| compound | system | functional | remark | Al 2p3/2 XPS binding energy on the vacuum scale with single-line experimental calibration [eV] |
|---|---|---|---|---|
| amorphous Al₂O₃ surface at a coverage of 7.2 OH per nm² | surface Al atom (bonded to 5 O; 1.4 Å below the surface's top heavy atom) | HSE06 ΔSCF on r2SCAN+rVV10 geometries | one small patch, and a learned potential made the glass; the surface is metastable, as it has a lower form; its calibration, in a metal, may not carry over | 79.37 |